formula	space group	system	method	N(E) within ~0.2 eV of EF [states/eV per atom]
InAlPSb	Pmmm	on the lattice of InGaPSb	PBEsol	0.501